Calculations on gaseous NbMe5⁻ (doublet, anion of: pentamethylniobium) with ωB97X-D3(BJ) yield a ZPE correction of 4.675 eV.
With ωB97X-D3(BJ), we obtain for gaseous CF2=CFCH=CH2 (name: 1,1,2-trifluoro-1,3-butadiene) a ZPE correction of 1.720 eV.